Task: estimate the DFT-PBEsol result for GaNb₂Zn₃ (R3̄m).
Answer: electronic density of states near the Fermi level (within about 0.4 eV) 0.450 states/eV per atom

Q: What does DFT-PBEsol give for Pb_Sn in MoNb₆Sn (Pm3̄) (1 in every 4 substituted)?
A: The electronic density of states near the Fermi level (within about 0.4 eV) is 0.739 states/eV per atom.

Q: What does r2SCAN+SOC give for In substituting for Ge (5-fold site) in CaPdPtGe2 (Cmme) (1 in 12)?
A: The electronic density of states near the Fermi level (within about 0.4 eV) is 0.435 states/eV per atom.

Q: What does AM05 give for Ge₃Sr₅ (I4/mcm) (remark: doubtful: the average over energy may be far from the value at the Fermi level itself, and can even change the other way)?
A: The electronic density of states near the Fermi level (within about 0.4 eV) is 0.554 states/eV per atom.

Q: What does hybrid DFT (HSE06) give for Te substituting for Se in Sc2Se (P-3m1) (1 in 9)?
A: The electronic density of states near the Fermi level (within about 0.4 eV) is 0.826 states/eV per atom.

Task: estimate the HSEsol result for neutral V_Ge (site 1 of 3) in Ge₄InLa₂Pt₃ (P4̄m2) (30 atoms/cell).
Answer: electronic density of states near the Fermi level (within about 0.4 eV) 0.299 states/eV per atom

Task: estimate the hybrid DFT (HSE06) result for neutral V_C in CN₅NbTi₅ (P3m1) (48 atoms/cell).
Answer: electronic density of states near the Fermi level (within about 0.4 eV) 0.306 states/eV per atom

Q: What does DFT-PBEsol give for neutral Ag_Si (site 1 of 3) in AgLa₂Ni₃Si₄ (P4̄m2) (30 atoms/cell)?
A: The electronic density of states near the Fermi level (within about 0.4 eV) is 0.584 states/eV per atom.